First-principles data

Q: What does r²SCAN+rVV10 give for scandium bismuth antimonide (Sc5BiSb4) [Immm, #71]?
A: The spectral reflectance R(λ) at 450 nm is 45 %, the spectral reflectance R(λ) at 550 nm is 44 %, the spectral reflectance R(λ) at 633 nm is 45 % and the spectral reflectance R(λ) at 650 nm is 45 %.

Q: What does r2SCAN give for Y6C2PS3 [C2/m]?
A: The spectral reflectance R(λ) at 450 nm is 28 %, the spectral reflectance R(λ) at 550 nm is 30 %, the spectral reflectance R(λ) at 633 nm is 29 % and the spectral reflectance R(λ) at 650 nm is 29 %.

Task: estimate the r2SCAN result for intermetallic Hf3NiRh2Al3 [P-62m, #189].
Answer: spectral reflectance R(λ) at 450 nm 53 %, spectral reflectance R(λ) at 550 nm 54 %, spectral reflectance R(λ) at 633 nm 51 % and spectral reflectance R(λ) at 650 nm 51 %

Q: What does r2SCAN give for calcium silver germanide (CaAgGe2) [Pnma, #62]?
A: The spectral reflectance R(λ) at 450 nm is 46 %, the spectral reflectance R(λ) at 550 nm is 43 %, the spectral reflectance R(λ) at 633 nm is 44 % and the spectral reflectance R(λ) at 650 nm is 44 %.